Si in Fd-3m, Si PKA, bonded to 4 Si, 144-atom cell at 0 K, kicked about 3° off [221], 19° from pointing at a bonded neighbour, on a line that passes 0.8 Å from the Si atom 2.2 Å ahead, one trajectory after a recoil of 15.7 eV / PBEsol on r2SCAN geometries (remark: not checked against measurements) / maximum potential energy along the trajectory relative to the perfect crystal 11.52 eV
hydrogenated a-Si containing 10 atomic percent hydrogen (represented by H12Si108), reaction Si-H + H2O → Si-OH + H2 of one molecule with one Si-H bond, lowest found in a search over such bonds / PBE0-D3(BJ) on r2SCAN+rVV10 geometries (remark: barely checked against measurements; a learned potential made the glass; some cells of the glass have a lower form; probably about 0.2 eV too low, to judge by coupled cluster on molecules) / transition-state energy relative to the gas-phase molecule and pristine glass 1.25 eV
[CrO2Cl2(H2O)2] in water, distorted octahedral, singlet / ωB97M-V/SMD//B3LYP-D4 with no outer waters / chromium–chlorine Wiberg bond order (WBO) 0.62 / Cr–oxo Wiberg bond index 1.95 / Wiberg bond order between Cr and coordinated water 0.17
Ru interstitial in hydrogenated amorphous silicon (a-Si:H, 10 at.% H), charge +2, mean over cells' lowest sites / r2SCAN meta-GGA (remark: this method missed its lab check; a learned potential made the glass; charge or spin leaves the guest in some cells) / d_min(Ru–X), X = any neighbouring atom 2.08 Å